Simulation summary

r2SCAN+rVV10 run on AlN constrained to the flat-layered hexagonal structure with B (8.33% of total cations) progressively filling consecutive cation layers stacked along [0001], stress-free, Al44B4N48 cell (remark: not checked against measurements) finished: cell length a = 3.232 Å, unit-cell dimension along the c axis = 4.217 Å
r2SCAN+rVV10 run on sphalerite-type GaN with Ca and Zr occupying 8.33% and 8.33% of the cation sublattice, respectively, stress-free, one quasi-random Ga40Ca4Zr4N48 cell (remark: not checked against measurements) finished: cell length a = 4.590 Å
DFT (r2SCAN) run on w-GaN:In with In at 16.7% of cation sites, (0001) film at 0% biaxial strain, one quasi-random Ga40In8N48 cell (remark: not checked against measurements) finished: cell length a = 3.244 Å, unit-cell dimension along the c axis = 5.272 Å
r2SCAN+rVV10 run on perovskite SrTiO3 with 1 Hf for Ti in 4 formula units, (110) film at -2% biaxial strain, space group P1, pseudocubic axes a ≤ b (remark: not checked against measurements; for one orientation of the dopants) finished: a-axis length = 3.933 Å, length of lattice vector b = 3.942 Å, length of lattice vector c = 3.867 Å, V_f.u. = 59.91 Å3, mean bridging-anion bond angle between neighbouring octahedra = 165.6 degrees, largest deviation of α, β or γ from 90° = 2.0 degrees